Simulation summary

[r²SCAN] zinc sulfide (ZnS) (space group F-43m), 60° perfect dislocation, Burgers vector b = 1/2⟨110⟩, ξ = ⟨110⟩, glide on (111), lowest-energy core configuration among those tried, dipole supercell, d_core–core = 18 Å (remark: not checked against measurements): minimum Zn-S bond length in the S core = 2.21 angstrom, largest Zn–S bond distance at the S core = 2.52 angstrom, homonuclear S-S bond length, S core = 2.13 angstrom